Calculated properties

crystal; space group; method; remark; energy of mixing from Ca2MgPAs and Ca2ZnPAs in the Cmc21 structure [meV/atom]
As₂Ca₄MgP₂Zn; Cm; LDA+U; doubtful: it includes the strain energy of another functional's geometry; 5.125